Computed values

* amorphous phase of HfSiO4, reaction Si-O + NH3 → Si-NH2 + H-O of one molecule with one Si-O bond, one site chosen for a low-lying TS, d(Si–O) = 1.6 Å, ∠Si–O–Si = 130°, 4 O on the attacked Si, 2 Si on the leaving O: transition-state theory on r2SCAN+rVV10 (remark: not checked against measurements; a learned potential made the glass; other bonds change too; the search is unsure in glasses with a metal; the attacked bond doesn't fully break; no tunnelling or back reaction) reaction rate per bond at 400 °C in equilibrium with a gas reservoir at 1 bar (log10 of the value in s⁻¹) 2.6, reaction rate per bond at 900 °C in equilibrium with a gas reservoir at 1 bar (log10 of the value in s⁻¹) 4.4
* amorphous phase of GeSe, reaction Ge-Se + NH3 → Ge-NH2 + H-Se of one molecule with one Ge-Se bond, at one Ge–Se bond taken as typical, 2.4 Å long and at 96° to the leaving atom's other bond, attacked Ge coordinated to 2 Se and 2 Ge, leaving Se to 2 Ge: transition-state theory on r2SCAN+rVV10 (remark: not checked against measurements; a learned potential made the glass; other bonds change too; may be several orders of magnitude too high; the highest of 2 saddles; rough, as the saddle's unstable mode wasn't resolved; the attacked bond doesn't fully break; no tunnelling or back reaction) reaction rate per bond at 25 °C in equilibrium with a gas reservoir at 1 bar (log10 of the value in s⁻¹) -22.8
* amorphous hydrogenated silicon carbide (a-SiC:H) containing 42 at.% hydrogen (Si40C44H60 model), reaction Si-C + HBr → Si-Br + H-C of one molecule with one Si-C bond, at one 1.9 Å bond chosen for a low-lying TS, where the attacked Si has 4 C neighbors and the leaving C has 4 Si, at 84°, 104° and 136° to the bond: transition-state theory on r2SCAN+rVV10 (remark: not checked against measurements; the glass is a bond-switching model; may be several orders of magnitude too high; the highest of 2 saddles; rough, as the saddle's unstable mode wasn't resolved; no tunnelling or back reaction) reaction rate per bond at 25 °C in equilibrium with a gas reservoir at 1 bar (log10 of the value in s⁻¹) -5.3
* B- and P-doped silica glass with B:P:Si = 3:2:14 (simulated as Si28B6P4O75), reaction B-O + CH3OH → B-OCH3 + H-O of one molecule with one B-O bond, one typical site, d(B–O) = 1.36 Å, ∠B–O–Si = 139°, attacked B coordination 3 O, leaving O coordination 1 B + 1 Si: transition-state theory on r2SCAN+rVV10 (remark: not checked against measurements; the glass is a bond-switching model; other bonds change too; no tunnelling or back reaction) reaction rate per bond at 400 °C in equilibrium with a gas reservoir at 1 bar (log10 of the value in s⁻¹) -5.5, reaction rate per bond at 900 °C in equilibrium with a gas reservoir at 1 bar (log10 of the value in s⁻¹) -1.5
* amorphous ZrSiO4, reaction Si-O + H2 → Si-H + H-O of one molecule with one Si-O bond, at one 1.65 Å bond picked as typical, with the attacked Si bonded to 4 O, and the leaving O to 1 Si and 2 Zr at angles of 98° and 139° to the bond: transition-state theory on r2SCAN+rVV10 (remark: not checked against measurements; a learned potential made the glass; the search is unsure in glasses with a metal; the attacked bond doesn't fully break; no tunnelling or back reaction) reaction rate per bond at 400 °C in equilibrium with a gas reservoir at 1 bar (log10 of the value in s⁻¹) -12.5, reaction rate per bond at 900 °C in equilibrium with a gas reservoir at 1 bar (log10 of the value in s⁻¹) -4.3
* amorphous phase of Si2N2O, reaction Si-O + CH3OH → Si-OCH3 + H-O of one molecule with one Si-O bond, one representative site, d(Si–O) = 1.64 Å, ∠Si–O–Si = 128°, attacked Si bound to 1 O + 3 N, leaving O to 2 Si: transition-state theory on r2SCAN+rVV10 (remark: not checked against measurements; a learned potential made the glass; other bonds change too; may be several orders of magnitude too high; the attacked bond doesn't fully break; no tunnelling or back reaction) reaction rate per bond at 25 °C in equilibrium with a gas reservoir at 1 bar (log10 of the value in s⁻¹) -54.1